| compound | symmetry | system | theory | remark | result |
|---|---|---|---|---|---|
| hydroxylated hexagonal La2O3(0001), with 10.0 OH per nm² | - | surface O atom (bonded to 3 La, and to Hf of the adsorbate; 0.3 Å below the adsorbate-free surface's top heavy atom) beside the adsorbed product of the step O-H* + O-Hf(C5H5)(NMe2)2* → (O)2Hf(C5H5)(NMe2)* + HNMe2 (earlier: HfCp(NMe2)3 binds at O-H and loses NMe2 as HNMe2), coverage 0.83 per nm² | r2SCAN ΔSCF on r2SCAN+rVV10 geometries | its lab check passed, but had no case like this; one of several forms of this termination; the surface is metastable, as it has a lower form; the substrate's O line converged slowly; the product may have lower forms; a little less sure, as it converged slowly | XPS chemical shift of O 1s from the substrate component 0.98 eV; screening component of the substrate-referenced oxygen 1s binding-energy shift 0.23 eV |
| interface model of monoclinic HfO2(001) on a-SiO2 | - | O atom (bonded to 2 Si at 1.62 to 1.65 Å with an angle of 132°; 2.6 Å from the defect's centre; 6.3 Å into the amorphous SiO2 from the interface) at an O vacancy (charge 0; 4.9 Å into the amorphous SiO2 from the interface) in a stack | PBEsol ΔSCF on HSE06 geometries | atoms' shifts narrowly missed their lab check; one small model of the interface | O 1s core-level shift relative to the same atom in the defect-free structure -0.21 eV; initial-state contribution to the O 1s core-level shift relative to the same atom without the defect 0.01 eV; final-state relaxation contribution to the O 1s BE shift vs. the same atom with no defect -0.22 eV |
| baddeleyite-type hafnium(IV) oxide | - | Ca–H defect pair (Ca(Hf)–H(i)), charge -1, atom: O with 1 H at 0.99 Å, 2 Hf at 2.09 to 2.22 Å and 1 Ca at 2.30 Å, 1.0 Å from the defect | HSE06 ΔSCF on r2SCAN geometries | such values missed their lab check | ΔEB(O 1s) relative to the same site in the perfect lattice 1.39 eV; O 1s BE shift referenced to the mean over O sites in the pristine host 1.13 eV |
| amorphous InZnO_x (In/Zn = 1/2) | - | O atom (neighbours Zn at 2.01 Å (which has 4 O), Zn at 2.01 Å (5 O), In at 2.14 Å (6 O), In at 2.22 Å (6 O); 3.49 Å from the defect) at an O vacancy holding one H (charge +1; as H on metal; the missing O was bonded to 2 In and 2 Zn; nearest metals Zn at 1.9 Å, In at 2.1 Å, In at 2.2 Å, Zn at 2.7 Å and Zn at 3.4 Å) | HSE06 ΔSCF on r2SCAN geometries | not checked against measurements; a learned potential made the glass; includes a lasting rearrangement of the glass; without the cell's charged background, about 0.2 eV higher per unit of positive charge | oxygen 1s core-level binding energy minus its mean value in the film without defects -0.24 eV |
| unpassivated germanium (100) in the p(2×2) tilted-dimer structure | - | O atom (bonded to 2 Ge of the surface) of adsorbed atomic O, coverage 0.78 × 10¹⁴ cm⁻² | HSE06 ΔSCF on r2SCAN+rVV10 geometries | not checked against measurements; a bond of the surface opens | O 1s CLS relative to O coordinated to 2 H in an isolated H2O molecule -5.24 eV |
| hydroxylated monoclinic ZrO2(-111), with 4.5 bridging OH per nm² | - | O atom (bonded to S, and to Zr of the surface) of intact adsorbed MeSO3H, coverage 0.75 per nm² | PBEsol ΔSCF on r2SCAN+rVV10 geometries | not checked against measurements; at best metastable, as a reacted form is lower; a bond of the surface opens | O 1s XPS chemical shift from O bound to S in gas-phase methanesulfonic acid (MSA) -1.33 eV |
| MgO | Fm-3m | B on Mg's site next to F on O's site, charge +2, atom: O with 1 B at 1.41 Å and 4 Mg at 2.19 to 2.24 Å, 1.4 Å from the defect | HSE06 ΔSCF on r2SCAN geometries | such values missed their lab check | change in oxygen 1s binding energy from its perfect-crystal value 2.78 eV |
| HfO2/SiO2 on Si(001) | - | O atom (bonded to 1 Si at 1.66 Å and 2 Hf at 2.11 to 2.28 Å; 4.7 Å from the defect's centre; 0.4 Å into the amorphous SiO2 from the SiO2/HfO2 interface nearest the channel's upper face) at an O vacancy (charge 0; 0.5 Å into the amorphous SiO2 from the SiO2/HfO2 interface nearest the channel's upper face) in a stack | r2SCAN ΔSCF on HSE06 geometries | atoms' shifts narrowly missed their lab check; one small model of the interface; a final state kept from drawing electrons into an empty level | O 1s BE shift vs. the mean BE inside defect-free a-SiO2 on the channel's top surface -0.13 eV |
| amorphous Ga-Zn oxide (Ga:Zn = 5:1) | - | O atom (of a hydroxyl; neighbours Ga at 1.96 Å (which has 5 O), Ga at 1.97 Å (5 O); H at 1.005 Å; 1.01 Å from the defect) at interstitial H (charge +1; as a hydroxyl; nearest metals Ga at 2.3 Å, Ga at 2.4 Å, Ga at 2.5 Å, Ga at 2.6 Å and Ga at 3.4 Å) | r2SCAN ΔSCF | a learned potential made the glass; includes a lasting rearrangement of the glass; without the cell's charged background, about 0.2 eV higher per unit of positive charge | oxygen 1s core-level binding energy minus its mean value in the film without defects 0.93 eV |